* TiV2Co20Si6 in Fm-3m: PBE calculated E_CBM − E_VBM over the mesh k-points only (may exceed the true Eg, taken as 0 if below 0.1 eV) 0.00 eV
* PtCdInZn in P4mm: PBE N(E) within ~0.2 eV of EF 0.247 states/eV per atom, average electron speed at the Fermi level 10.25 10⁵ m/s
* Na2CoSi2O6 in Fdd2: PBE+U calculated E_CBM − E_VBM over the mesh k-points only (may exceed the true Eg, taken as 0 if below 0.1 eV) 3.13 eV
* CsBa in C2/m: PBEsol N(E) within ~0.2 eV of EF 1.449 states/eV per atom
* wurtzite mercuric sulfide in P6_3mc, on the lattice of CdS: PBE0 calculated band gap 1.14 eV; vs experimental value: unstrained HgS (α (cinnabar, hexagonal), P3121): band gap 2.0 eV
* violarite (FeNi2S4) in Fd-3m: PBEsol a-axis lattice constant 9.244 Å, crystallographic density Dx 5.070 g cm⁻³, mean nearest-neighbour distance 2.135 Å, shortest Fe–X distance (X in the first shell) 2.083 Å, d_max from Fe to its first coordination shell 2.083 Å; vs experimental value: a = 9.464 Å (cubic), density 4.8 g/cm³ (violarite)
* InGa2AlSe6 in R3: PBEsol mean atomic volume 22.1 Å³ per atom
* Cd4TeSe3 in P-43m, on the lattice of Hg4TeSe3: PET-OMat-S (machine-learned potential) lowest optical-branch frequency at the BZ center (negative for an imaginary mode) 43.41 cm^-1